Simulation summary

amorphous 1:3:6 indium-gallium-zinc oxide, O atom (bonded to 1 In and 3 Zn; 2.84 Å from the defect) at an O vacancy (charge +2; the missing O was bonded to 1 In and 3 Zn; nearest metals Zn at 2.0 Å, Zn at 2.0 Å, In at 2.4 Å, Zn at 2.5 Å and Zn at 2.9 Å)
functional: r2SCAN
remark: not checked against measurements; a learned potential made the glass; without the cell's charged background, about 0.2 eV higher per unit of positive charge; with the core hole its sign may differ
initial-state O 1s core-level shift (CLS) from the mean O binding energy in the defect-free film: 0.16 eV
initial-state contribution to the O 1s binding energy shift, referenced to the same atom with no defect present: 0.01 eV

amorphous In-Ga oxide (In:Ga = 1:2), O atom (bonded to 1 In and 2 Ga; 2.87 Å from the defect) at an O vacancy with one H 3.6 Å away (charge -1; as H on metal; the missing O was bonded to 1 In and 2 Ga; the metals nearest to the vacant site are In at 1.5 Å, Ga at 1.7 Å, In at 2.5 Å, Ga at 3.0 Å and Ga at 3.3 Å)
functional: r2SCAN
remark: not checked against measurements; a learned potential made the glass; metals trap two of the electrons, and in HSE06 such forms are almost never as stable as charge +1; without the cell's charged background, about 0.2 eV higher per unit of positive charge; with the core hole its sign may differ
initial-state O 1s core-level shift (CLS) from the mean O binding energy in the defect-free film: -0.52 eV
initial-state contribution to the O 1s binding energy shift, referenced to the same atom with no defect present: 0.04 eV